Calculated properties

compound  case  functional  remark  shortest edge of the pseudocubic cell [Å]  middle edge of the pseudocubic cell [Å]  longest edge of the pseudocubic cell [Å]
antipolar orthorhombic (Pbca) HfO2 with Sc on 6.25% of the cation sites and compensating vacancies on 1.56% of the O sites  clamped to the polar phase's (001) plane at +1% biaxial strain, in its own lowest orientation, one quasi-random Hf30Sc2O63 cell  DFT (LDA)  not checked against measurements  4.919  5.027  5.226
La-doped antipolar o-HfO$_{2}$ (Pbca), La on 6.25% of cation sites, 1.56% compensating and 3.12% uncompensated V_O as fractions of O sites  stress-free, one quasi-random Hf30La2O61 cell  r2SCAN+rVV10  not checked against measurements  5.005  5.077  5.245
layer-doped t-HfO$_{2}$ (P42/nmc, La cation fraction 6.25%, adjacent cation planes parallel to the polar phase's ac plane filled in succession, charge compensated by vacancies on 1.56% of the O sublattice)  stress-free, Hf30La2O63 cell  DFT (PBEsol)  not checked against measurements; the tetragonal cell is distorted, and is tetragonal only on average  5.106  5.123  5.143
antipolar Pbca phase of Hf$_{0.5}$Zr$_{0.5}$O$_{2}$ with 3.12% of anion sites occupied by N and 1.56% of O sites left vacant for charge compensation  clamped to the polar phase's (111) plane at +2% biaxial strain, in its own lowest orientation, one quasi-random Hf16Zr16O61N2 cell  DFT (r2SCAN)  not checked against measurements  5.090  5.129  5.292
t-Hf$_{0.5}$Zr$_{0.5}$O$_{2}$:Tb (P42/nmc) with 6.25% Tb on the cation sublattice and 1.56% charge-compensating V_O on the O sublattice  stress-free, one quasi-random Hf15Zr15Tb2O63 cell  r2SCAN+rVV10  not checked against measurements  5.083  5.094  5.170
antipolar orthorhombic (Pbca) HfO2 with Sr on 3.12% of the cation sites, compensating vacancies on 1.56% of the O sites and uncompensated vacancies on 3.12% of the O sites  stress-free, one quasi-random Hf31SrO61 cell  DFT (LDA)  not checked against measurements  4.956  5.010  5.189
polar orthorhombic (Pca21) HfO2 with Ce on 12.5% of the cation sites  clamped to the polar phase's (001) plane at -2% biaxial strain, in its own lowest orientation, one quasi-random Hf28Ce4O64 cell  DFT (PBEsol)  not checked against measurements  4.970  5.160  5.290
polar o-ZrO$_{2}$ with 6.25% of the cations replaced by Ga and 1.56% of the O sites left vacant as compensation  clamped to the polar phase's (111) plane at 0% biaxial strain, in its own lowest orientation, one quasi-random Zr30Ga2O63 cell  r2SCAN+rVV10  not checked against measurements  5.050  5.071  5.264
polar orthorhombic (Pca21) ZrO2  clamped to the polar phase's (101) plane at +3% biaxial strain, in its own lowest orientation  r2SCAN+rVV10  not checked against measurements  5.093  5.213  5.294
Hf$_{0.5}$Zr$_{0.5}$O$_{2}$ in the monoclinic P21/c phase with cation-site fractions of 6.25% La and 6.25% Gd and a compensating O-site vacancy fraction of 3.12%  stress-free, one quasi-random Hf14Zr14La2Gd2O62 cell  r2SCAN+rVV10  not checked against measurements  5.153  5.251  5.307
tetragonal (P42/nmc) ZrO2 with C on 3.12% of the anion sites and compensating vacancies on 3.12% of the O sites  stress-free, Zr32C2O60 cell  DFT (PBEsol)  not checked against measurements  5.082  5.088  5.137
antipolar Pbca-HfO$_{2}$ with 3.12% of the host cations replaced by barium and 3.12% by tungsten  stress-free, one quasi-random Hf30BaWO64 cell  DFT (r2SCAN)  not checked against measurements  5.029  5.087  5.245
lanthanum and molybdenum co-doped ZrO$_{2}$, monoclinic P21/c polymorph, 12.5% and 6.25% of cation sites respectively  stress-free, one quasi-random Zr26La4Mo2O64 cell  DFT (LDA)  not checked against measurements; the monoclinic phase is strongly distorted  5.138  5.171  5.380
polar o-Hf$_{0.5}$Zr$_{0.5}$O$_{2}$ with 3.12% of the cations replaced by Mg and 1.56% of the O sites left vacant as compensation  clamped to the polar phase's (001) plane at +1% biaxial strain, in its own lowest orientation, one quasi-random Zr16Hf15MgO63 cell  DFT (r2SCAN)  not checked against measurements  5.029  5.100  5.310
Ca:Hf$_{0.5}$Zr$_{0.5}$O$_{2}$ in the antipolar Pbca phase, 6.25 cation% Ca, with compensating V_O on 3.12% of O sites  clamped to the polar phase's (001) plane at +2% biaxial strain, in its own lowest orientation, one quasi-random Hf15Zr15Ca2O62 cell  r2SCAN+rVV10  not checked against measurements  4.950  5.146  5.362
polar o-HfO$_{2}$ with 12.5% of the cations replaced by La and 3.12% of the O sites left vacant as compensation  clamped to the polar phase's (111) plane at +2% biaxial strain, in its own lowest orientation, one quasi-random Hf28La4O62 cell  r2SCAN+rVV10  not checked against measurements; the best-oriented polar phase is strongly distorted  5.174  5.176  5.271
Eu:HfO$_{2}$ in the antipolar Pbca phase, 6.25 cation% Eu, with compensating V_O on 1.56% of O sites  stress-free, one quasi-random Hf30Eu2O63 cell  DFT (r2SCAN)  not checked against measurements  5.045  5.092  5.251
t-Hf$_{0.75}$Zr$_{0.25}$O$_{2}$:Mg (P42/nmc) with 3.12% Mg on the cation sublattice and 1.56% charge-compensating V_O on the O sublattice  stress-free, one quasi-random Hf23Zr8MgO63 cell  hybrid DFT (HSE06)  not checked against measurements  5.066  5.066  5.178
P21/c Hf$_{0.5}$Zr$_{0.5}$O$_{2}$ co-doped with 12.5% Gd on the cation sublattice and 6.25% F on the anion sublattice  stress-free, one quasi-random Hf14Zr14Gd4O60F4 cell  hybrid DFT (HSE06)  not checked against measurements  5.210  5.219  5.367
antipolar ZrO$_{2}$ (orthorhombic, Pbca, No. 61) with site occupancies of 6.25% La (cation) and 3.12% F (anion)  stress-free, one quasi-random Zr30La2O62F2 cell  DFT (r2SCAN)  not checked against measurements  5.096  5.150  5.293
P21/c ZrO$_{2}$ co-doped with 6.25% Al on the cation sublattice and 3.12% Cl on the anion sublattice  stress-free, one quasi-random Zr30Al2O62Cl2 cell  DFT (PBEsol)  not checked against measurements  5.146  5.168  5.367
non-polar orthorhombic HfO$_{2}$ (space group Pbcn) co-doped with 6.25 cat.% Mg and 6.25 cat.% Mo  stress-free, one quasi-random Hf28Mg2Mo2O64 cell  DFT (PBEsol)  not checked against measurements  4.879  5.183  5.710
antipolar orthorhombic (Pbca) HfO2 with Se on 3.12% of the anion sites  stress-free, Hf32O62Se2 cell  DFT (r2SCAN)  not checked against measurements  5.055  5.094  5.274
t-Hf$_{0.25}$Zr$_{0.75}$O$_{2}$:Y (P42/nmc) with 6.25% Y on the cation sublattice and 1.56% charge-compensating V_O on the O sublattice  stress-free, one quasi-random Zr23Hf7Y2O63 cell  hybrid DFT (HSE06)  not checked against measurements  5.087  5.093  5.178